At the DFT (r2SCAN) level, CInOY (P63mc, No. 186) shows a directionally averaged hole effective mass (harmonic mean) of 0.532 m_0 and a median energy of optical excitations of 5.126 eV. At the rev-vdW-DF2 level, SSe5Sn2Zr (P3m1, No. 156) shows a directionally averaged hole effective mass (harmonic mean) of 0.684 m_0.